First-principles data

wurtzite BeO
functional: WC
calculated band gap E$_g$: 7.51 eV
measured: band gap 10.5 eV

RhMg$_2$ [I4/mcm]
functional: r2SCAN
calculated band gap E$_g$: 0.00 eV

ordered ZnSe$_{0.375}$Te$_{0.625}$ [P3m1]
functional: DD-RSH-CAM
calculated band gap E$_g$: 1.88 eV

Ga$_3$As$_2$Sb [P31m]
functional: HSE06
calculated band gap E$_g$: 0.48 eV

In$_2$CO [I-42d]
functional: LDA
calculated band gap E$_g$: 0.00 eV

TaAgF$_6$ [R-3m]
functional: PBEsol
calculated band gap E$_g$: 3.43 eV

InAlPAs [P3m1], +3% shear strain between [1-100] and [0001]
functional: PBE0
calculated band gap E$_g$: 2.34 eV

NaN3 [C2/m]
functional: DD-r2SCANH
calculated band gap E$_g$: 7.79 eV

Ru$_3$Ta$_2$Sc [P4/mmm], constrained to the LaTa$_2$Ru$_3$ lattice
functional: HSE06
calculated band gap E$_g$: 0.00 eV

PtSnS2Te2 [P3m1]
functional: PBEsol+SOC
calculated band gap E$_g$: 0.00 eV

ZrWSi [P-62m]
functional: HSE06
calculated band gap E$_g$: 0.00 eV

D0a Ni$_3$Mo
functional: HSE06
calculated band gap E$_g$: 0.00 eV

AlInCu$_2$OSe$_3$ [P1]
functional: evGW0@r2SCAN
calculated band gap E$_g$: 0.49 eV

Na2TeO4 [I-42m]
functional: r2SCAN0+SOC
calculated band gap E$_g$: 5.81 eV

GaSc$_3$O [P6$_3$/mmc]
functional: HISS
calculated band gap E$_g$: 0.00 eV

CsRb2At3 [P-3m1], +0.5% biaxial strain in the (0001) plane
functional: rSCAN
calculated band gap E$_g$: 3.47 eV